Simulation summary

r2SCAN on HSE06 geometries gives Al on Si's site next to interstitial Cr in diamond cubic Si (Fd-3m) (charge +1, spin 2, about Cs symmetry, nucleus: Si with 3 Si at 2.35 to 2.37 Å, 1 Al at 2.55 Å and 1 Cr at 2.65 Å, 2.65 Å from the atom with the most spin, mean of 2 alike) a spin density integrated over the atom's Voronoi cell of 0.007 electrons.
r2SCAN gives a hydroxyl's O at interstitial H (charge +1) in amorphous multicomponent oxide with In, Ga and Zn cations in a mole ratio of 2:1:2 (remark: such values missed their lab check; a learned potential made the glass; some sites aren't minima in HSE06; some sites include a lasting rearrangement of the glass) a ¹⁷O NMR quadrupolar coupling magnitude abs(C_Q), averaged over 14 sites of 4.96 MHz, a smallest absolute ¹⁷O NQCC (C_Q) of 14 oxygen sites of 3.50 MHz, a maximum absolute nuclear quadrupole coupling constant C_Q of oxygen-17 among 14 sites of 6.64 MHz, a 1σ width of the distribution of oxygen-17 quadrupolar coupling (C_Q) magnitudes over 14 sites of 0.80 MHz, a mean magnitude of the ¹⁷O quadrupolar coupling constant C_Q over the 3 sites coordinated by 2 In and 1 Zn of 4.40 MHz and a mean magnitude of the ¹⁷O quadrupolar coupling constant C_Q over the 3 sites coordinated by 1 In and 1 Zn of 5.10 MHz.
harmonic transition-state theory on r2SCAN+rVV10//rev-vdW-DF2 gives the reaction Ir(CH2CHCH2)3* → Ir(CH2CHCH2)2(CH2CHCH)* + H* on Si-terminated IrSi(011) (axes b < a < c) (remark: the same calculation in rev-vdW-DF2 missed its lab check on barriers) a log10 of the forward rate coefficient in s⁻¹ at 200 °C of 3.4, a log10 of the forward rate coefficient in s⁻¹ at 300 °C of 5.1, a log10 of the forward rate coefficient in s⁻¹ at 400 °C of 6.3, a log10 k_b (s⁻¹ per site, unit coverages) at 300 °C of -8.6 and a log10 of the fraction of gas-phase collisions with the surface that lead to reaction at 300 °C of 0.0.
scalar-relativistic r2SCAN predicts that a neutral H atom interacting with a neutral Os atom in vacuum (interaction energy as a fraction of the bare internuclear repulsion, lowest state identified) (remark: not checked against measurements; lacks spin-orbit coupling, which matters here) has a Coulomb screening function at an internuclear distance of 0.45 Å of 0.0738, a Coulomb screening function at an internuclear distance of 0.5 Å of 0.0600, a Coulomb screening function at an internuclear distance of 0.6 Å of 0.0397, a Coulomb screening function at an internuclear distance of 0.7 Å of 0.0262, a Coulomb screening function at an internuclear distance of 0.8 Å of 0.0169 and a Coulomb screening function at an internuclear distance of 0.9 Å of 0.0103.
optB88-vdW//r2SCAN+rVV10 predicts that the reaction O-H* + Ru(tmm)(CO)3 → O-Ru(CO)3(tmm·H)* (Ru(tmm)(CO)3 = tricarbonyl(trimethylenemethane)ruthenium) at a full inhibitor layer of (dimethylamino)trimethylsilane (bound by SiMe3(NMe2) + H* → SiC3H9* + C2H7N; 2.8 per nm²) on a-SiO2 with a surface OH coverage of 4.1 per nm² (cell footprint 1.45 nm²) (remark: not checked against measurements; an unconfirmed saddle; one patch of a glass that a learned potential made; the slab has a lower form) has a ΔE_TS (vs. separated reactants) of 2.21 eV, a ΔE‡ (from the adsorbed state) of 2.93 eV and a ΔE_TS, inhibited minus uninhibited surface, each at its best site of 2.31 eV.
CCSD(T)//ωB97X-D3(BJ) gives gaseous Cr(CO)2 (name: dicarbonylchromium) (remark: not checked against measurements; lacks the spin-orbit correction) an EA_v of 0.69 eV.
LAK on r2SCAN geometries gives a Zn atom (neighbours O at 1.81, 1.86 and 2.03 Å; nearest metal In at 3.13 Å; 2.93 Å from the defect) at an O vacancy (charge +2; the missing O was bonded to 2 In, 1 Ga and 1 Zn; nearest metals Ga at 2.1 Å, In at 2.2 Å, In at 2.7 Å, Zn at 2.9 Å and Ga at 3.1 Å) in low-density amorphous InGaZnO4 (4.75 g/cm³) (remark: such values missed their lab check; a learned potential made the glass; includes a lasting rearrangement of the glass; the sign means little, as η is near 1) a ⁶⁷Zn NQCC (C_Q) of 48.6 MHz and a quadrupole asymmetry parameter η of 0.93.
transition-state theory on rev-vdW-DF2//r2SCAN+rVV10 gives the reaction [C4H7O]* + MoOCl4 → Cl* + [C4H7O]MoOCl3* at a full inhibitor layer of butanal (bound by butanal → C4H7O* + ½ H2; 5.9 per nm²) on bare Mo(110) (1.54 nm² cell, gas at 10 Pa) (remark: not checked against measurements; each molecule is taken to wait as the bound ion; no saddle was found; the adsorbed precursor is ionized, so this holds only at about one per cell; the product can fall back, so it assumes a further step that takes 1 s; the products lie above the transition state; with estimated vibrations) a log10 of the net rate per site in s⁻¹ at 250 °C, ignoring competing reactions of -21.6, a log10 of the net rate per site in s⁻¹ at 400 °C, ignoring competing reactions of -18.1 and a log10 of the net rate per site in s⁻¹ at 550 °C, ignoring competing reactions of -17.3.
rev-vdW-DF2 predicts that an ordered monolayer of the thiol C7H8S (R-SH → RS* + ½ H2, R = benzyl) on clean Au(111) (Γ = 3.92 molecules nm⁻², 2/cell) (remark: not checked against measurements; without the metal adatoms that real thiolates bind; without the herringbone reconstruction) has an average reaction energy per adsorbate (uncoated surface and gas as reference, negative = favourable) of -0.94 eV and an area-normalised energy of reaction between the uncoated substrate and the vapour (negative when exothermic) of -3.7 eV/nm².
LAK with a full core hole on r2SCAN geometries predicts that an O atom (neighbours Ga at 1.84 Å (which has 4 O), Ga at 1.92 Å (4 O), Zn at 2.03 Å (4 O); 2.14 Å from the defect) at an O vacancy (charge 0; the missing O was bonded to 1 In, 2 Ga and 1 Zn; nearest metals Ga at 1.6 Å, In at 1.7 Å, Ga at 2.1 Å, Zn at 2.5 Å and Zn at 3.6 Å) in amorphous multicomponent oxide with In, Ga and Zn cations in a mole ratio of 1:2:1 (broadened by 1 eV, energy scale aligned to the experimental peak of ZnO) (remark: such values missed their lab check; a learned potential made the glass) has an O K-edge XANES onset energy at σ = 0.25 Mb of 531.53 eV, a centroid energy of the O K-edge absorption spectrum between 528 and 548 eV of 538.87 eV, an O K-edge XANES peak energy (peak 1 of 5) of 533.0 eV, an O K-edge absorption peak energy (2nd of 5 peaks) of 537.3 eV, an O K-edge absorption peak energy (3rd of 5 peaks) of 539.5 eV and an E_peak (O K-edge XAS, peak 4 of 5) of 543.8 eV.
HISS gives interstitial H in amorphous Ga-Zn-O with an Ga/Zn atomic ratio of 1/2 (156-atom supercell, sample 7, E_F at the CBM, referenced to ½H2) (remark: a learned potential made the glass; not checked against measurements) a min. E_f over sites (charge state +1) of -0.62 eV and a most-stable-site formation energy (charge -1, only hydridic H counted at -1) of -0.20 eV.
r2SCAN+rVV10 predicts that a-HfO2 (initially 6.7 OH/nm²) with 6.7 OH/nm² replaced by F (simulation cell with a 1.20 nm² cross-section parallel to the surface) (remark: a rebuilt layer, which a real surface needn't reach; one patch of a glass that a learned potential made) has a Bader charge state (average net charge) of newly added F attached to 2 Hf of -0.76 e and a mean F-Hf bond length for added fluorine bonded to 2 Hf of 2.133 Å.
transition-state theory on RPBE//r2SCAN+rVV10 predicts that the ligand transfer F* + HCl → Cl* + HF, which hands Cl to a top In atom (originally bonded to 6 F) on InF3(01-12) facet (simulation cell with a 1.17 nm² cross-section parallel to the surface) (remark: r2SCAN+rVV10 missed its lab check on barriers) has a log10 of the rate per empty site in s⁻¹ for gas-phase reactant at 1 Torr crossing the barrier at 250 °C of 1.2 and a log10 of the rate per empty site in s⁻¹ for gas-phase reactant at 1 Torr crossing the barrier at 350 °C of 1.5.
PBEsol gives S randomly substituted for Al in RuAl (ruthenium aluminide) (Pm-3m, no. 221) (Al-site fraction 24%, overall site fraction 11.8/100) a minimum S–S nearest-neighbor distance of 2.98 Å, a smallest separation between any sulfur atom and its nearest aluminum neighbour of 2.71 Å, a smallest separation between any sulfur atom and its nearest ruthenium neighbour of 2.24 Å, a minimum Al–Al nearest-neighbor distance of 2.76 Å, a smallest separation between any aluminum atom and its nearest ruthenium neighbour of 2.44 Å and a minimum Ru–Ru nearest-neighbor distance of 2.74 Å.
scalar-relativistic ωB97M-V gives a neutral Sr atom interacting with a neutral Cd atom in vacuum (collision treated classically, repulsive wall only, lowest state found, as a function of relative translational energy) (remark: not checked against measurements) a diffusion cross-section Q⁽¹⁾ at E = 100 eV of 5.07 Å², a diffusion cross-section Q⁽¹⁾ at E = 300 eV of 3.16 Å², a diffusion cross-section Q⁽¹⁾ at E = 1000 eV of 1.79 Å² and a diffusion cross-section Q⁽¹⁾ at E = 3000 eV of 0.940 Å².
ωB97M-V/SMD//B3LYP-D4 gives silicon–carbon bond cleavage by H3PO4 under aqueous conditions for SiC or SiCO modeled as the cluster Si(OH)3-CH2SiH3 (explicit solvation by 3 extra waters, 1 molar etchant, dissociative channel) (remark: this method missed its lab check) a ΔG‡ at 25 °C (maximum rise in G from the reactants or any prior minimum) of 147.5 kJ/mol, a log10 of the Eyring rate constant per bond (s⁻¹) at 25 °C and 1 M etchant of -13.0 and a log10 of the bimolecular Eyring rate constant per bond (L mol⁻¹ s⁻¹, 25 °C, dilute limit) of -13.0.
r2SCAN ΔSCF on HSE06 geometries gives a Si atom (bonded to 3 O at 1.63 to 1.65 Å; 1.4 Å from the defect's centre; 3.6 Å into the amorphous SiO2 from the interface at the Ga face (0001) of GaN) at an O vacancy (charge 0; 3.6 Å into the amorphous SiO2 from the interface at the Ga face (0001) of GaN) in a stack of SiO2 on the polar faces of GaN (remark: atoms' shifts narrowly missed their lab check; one small model of the interface; the frozen core made Si's shifts 12% too large in test molecules) a defect-induced shift in the Si 2p binding energy of the same atom of -0.91 eV.
PBEsol predicts that TiO2 in the rutile structure with Y on 2 of the Ti sites and 1 O site left vacant in 8 formula units (lowest-energy configuration found, (001) film under +2% biaxial strain, space group Imm2, ideal rutile axes with a ≤ b) (remark: the same calculation in PBEsol on the r2SCAN+rVV10 structure missed its lab check) has a high-frequency dielectric constant along a of 5.26, an ε^∞_bb of 5.26 and a cc component of the high-frequency dielectric tensor ε_∞ of 5.89.
r2SCAN+rVV10 gives the reaction Ru(dmbd)(CO)3 → Ru(CO)3* + dmbd* (Ru(dmbd)(CO)3 = tricarbonyl(2,3-dimethylbutadiene)ruthenium) on bare TiN(100) (1.16 nm² cell) (remark: not checked against measurements) a ΔE_rxn (separated reactants → adsorbed products) of -2.65 eV.
rev-vdW-DF2 gives SiH2F on Co/Si-terminated CoSi(100) (remark: this method missed its lab check) a formation energy relative to HF(g), SiH4(g) and H2(g) of -2.42 eV.
r2SCAN on HSE06 geometries predicts that the Ga–vacancy complex (GaIn–VIn) in cubic indium(III) oxide (charge 0, spin 1/2, on the In site with 6 O at a mean 2.19 Å and the In site with 6 O at a mean 2.19 Å, about C1 symmetry, nucleus: O with 1 O at 1.31 Å and 2 In at 2.45 to 2.49 Å, with the most spin) (remark: the sign means little, as η is near 1) has an oxygen-17 quadrupole coupling constant (QCC) of -14.1 MHz.
r2SCAN+rVV10 predicts that polar orthorhombic ZrO2 (space group 29) with cation-site Al at 6.25% and compensating O vacancies on 1.56% of the O sublattice (unstressed, disorder represented by a single Zr30Al2O63 quasirandom cell) has an effective coordination number of aluminum of 4.9, a mean bond length at Al sites of 1.892 Å, an effective coordination number of zirconium of 6.5, a mean bond length at Zr sites of 2.137 Å, an effective coordination number of oxygen of 3.2 and a mean bond length at O sites of 2.118 Å.
r2SCAN gives a Ga atom (bonded to 6 O; 3.44 Å from the defect) at an O vacancy (charge +2; the missing O was bonded to 2 In and 2 Ga; nearest metals Ga at 2.2 Å, In at 2.6 Å, In at 2.7 Å, Ga at 2.7 Å and Ga at 3.4 Å) in amorphous indium-gallium oxide (2:1 In:Ga) (remark: such values missed their lab check; a learned potential made the glass) a ⁷¹Ga quadrupolar coupling constant C_Q of 18.5 MHz and a quadrupole asymmetry parameter η of 0.85.
PBEsol ΔSCF on r2SCAN+rVV10 geometries predicts that an O atom (bonded to C and Hf, and to Ru of the surface; one of 2 alike) of intact adsorbed Hf(OMe)4 on O(2×2)/Ru(0001) surface with hcp-site O at 1/4 ML coverage (adsorption density 0.99 nm⁻²) (remark: not checked against measurements) has a core-level O 1s binding-energy shift (relative to O bonded to C and Hf in gaseous Hf(OMe)4, after adding the adsorbate-free surface's work function) of -0.66 eV.
rev-vdW-DF2 gives one Nb atom on free-standing monolayer 1H-TaS2 with one S vacancy in the upper face (remark: not checked against measurements) a trans-sheet penetration energy barrier measured from the deepest adsorption or binding site of 2.26 eV.
transition-state theory on rev-vdW-DF2//r2SCAN+rVV10 predicts that the reaction C5H9O2* + H* → tBuCOOH at a full inhibitor layer of pivalic acid (bound by tBuCOOH + NH2* → C5H9O2* + NH3; 3.4 per nm²) on NH2/NH-terminated amorphous Si3N4 (4.3 NH2/nm², 4.3 NH/nm²) (cell footprint 1.16 nm²) (remark: r2SCAN+rVV10 missed its lab check on layers' densities and losses; a higher saddle may lie on the way; its edge-sharing tetrahedra may be unusually reactive; one patch of a glass that a learned potential made; the loss may only thin the layer; the slab has a lower form) has a log10 of the net rate per site in s⁻¹ at 150 °C, ignoring competing reactions of -22.6, a log10 of the net rate per site in s⁻¹ at 250 °C, ignoring competing reactions of -14.9, a log10 of the net rate per site in s⁻¹ at 350 °C, ignoring competing reactions of -10.0 and a log10 of the net rate per site in s⁻¹ at 450 °C, ignoring competing reactions of -6.7.
HSE06 predicts that Ni on the Al site (NiAl) in InAl7N8 (Cm, no. 8) (ordered alloy, Wyckoff position 2a, coordinated by 4 N at an average distance of 1.91 Å, chemical potentials referenced to the elemental phases) (remark: a hybrid suits this metal reservoir poorly; not checked against measurements) has an energy of defect formation with the Fermi level at the gap centre of 4.06 eV, a ground-state defect charge for E_F − E_V = E_g/2 of -1 e, a defect formation energy at the valence band maximum (q = +1) of 4.35 eV, a defect formation energy at the valence band maximum (q = 0) of 4.48 eV, a defect formation energy at the valence band maximum (q = -1) of 6.34 eV and a defect formation energy at the valence band maximum (q = -2) of 10.71 eV.
r2SCAN+rVV10 gives the band of the O-H stretch of hydrogen-bonded OH bonded to Ga (one mode per cell) on GaN(0001), with OH on three in four of the top Ga atoms and H2O on the rest (1.0 nm² cell) (remark: the slab has an unscreened polarization field) a bond length averaged over the stretching bonds of 0.972 Å, a Cartesian interatomic force constant along the bond of 45.8 eV/Å² and a H···O hydrogen-bond length of 2.16 Å.
RPBE on r2SCAN+rVV10 geometries predicts that single Co atom on freestanding pristine monolayer 1T-TiS2 (remark: not checked against measurements) has a penetration barrier through the sheet from the landing site of 1.83 eV.
PBEsol + Boltzmann transport with a constant relaxation time gives ScGe2 (scandium digermanide) (Cmcm, no. 63) (r²SCAN geometry, c < a < b setting) (remark: the same calculation in r2SCAN missed its lab check on Hall coefficients for a constant mean free path; a component's sign depends on the scattering that is assumed; so anisotropic that a polycrystal's value can lie far from the mean) an ordinary Hall coefficient for B ∥ a and ω_cτ ≪ 1 at 295 K (R_H < 0 for electrons) of 0.150 ×10⁻¹⁰ m³/C, a weak-field ordinary Hall coefficient at 295 K with the magnetic field along the b axis of -0.531 ×10⁻¹⁰ m³/C, a weak-field ordinary Hall constant at 295 K for a c-axis field (positive if hole-like) of 1.13 ×10⁻¹⁰ m³/C and an orientation-averaged normal Hall coefficient at 295 K (low field, negative for n-type conduction) of 0.251 ×10⁻¹⁰ m³/C.
r2SCAN predicts that the F interstitial (F_{i}) in cubic aluminum arsenide (at the lowest point of the migration energy curve) (remark: not checked against measurements) has a lowest of the three principal elastic dipole components, charge -1, Fermi level pinned to the VBM (positive = lattice dilation) of 0.2 eV, an intermediate principal value of the elastic dipole tensor (positive = expansive) for charge state -1, Fermi level at the VBM of 2.9 eV and a largest principal value of the elastic dipole tensor in charge state -1 with the Fermi level at the VBM (positive for lattice expansion) of 3.8 eV.
r2SCAN+rVV10 predicts that Zn adatom on free-standing 1H-MoSe2 monolayer with a Mo monovacancy (remark: this method missed its lab check) has an adsorption energy at the most stable site, relative to the isolated atom (positive = bound) of 3.30 eV, a ΔE_TS for atom permeation, referenced to the gas-phase atom of -3.30 eV, a formation energy at the most stable site, referenced to bulk Zn of -1.61 eV, a transition-state energy for passing through the sheet, relative to bulk Zn of -1.61 eV, a most favourable site energy, adatom on the perfect sheet taken as zero of -3.10 eV and an energy relative to an adatom on the pristine sheet at the transition state for passing through of -3.09 eV.